| compound | space group | case | functional | remark | result |
|---|---|---|---|---|---|
| BiIn2O5 | C2/c, monoclinic | (100)-oriented surface, 10.3 Å film | PBEsol | doubtful: the cell's symmetry or starting geometry may have kept it from a lower structure | average DOS within approximately ±0.2 eV of the Fermi level 0.352 states/eV per atom |
| omega-Ti | - | (10-11)-oriented surface, 11.4 Å film | LDA | - | average DOS within approximately ±0.2 eV of the Fermi level 1.493 states/eV per atom |
| NiCo3 | Pmmn, orthorhombic | (100)-oriented surface, 4.0 Å film | PBEsol+SOC | - | average DOS within approximately ±0.2 eV of the Fermi level 0.985 states/eV per atom; largest on-site spin moment 1.727 μ_B; largest orbital moment magnitude on any atom 0.082 μ_B |
| AlInLa | P-6m2, hexagonal | (11-20)-oriented surface, 9.5 Å film | PBEsol | - | average DOS within approximately ±0.2 eV of the Fermi level 0.857 states/eV per atom |
| IrBaAs2 | Cmcm, orthorhombic | (001)-oriented surface, 11.3 Å film | PBEsol | - | average DOS within approximately ±0.2 eV of the Fermi level 0.568 states/eV per atom |
| MnCr5Ta6 | Immm, orthorhombic | (001)-oriented surface, 13.0 Å film | HISS | - | average DOS within approximately ±0.2 eV of the Fermi level 0.704 states/eV per atom |
| Zn4Pd5Pt4 | - | (110)-oriented slab, about 14 Å thick (on the ordered crystal's own axes), with Ir for the outermost Pt | HISS | - | average DOS within approximately ±0.2 eV of the Fermi level 0.292 states/eV per atom; spin polarization ratio near the Fermi energy -0.97 %; largest on-site spin moment 1.539 μ_B |
| GeTe2 | C2/c, monoclinic | (001)-oriented surface, 20.1 Å film | PBEsol | - | average DOS within approximately ±0.2 eV of the Fermi level 0.197 states/eV per atom |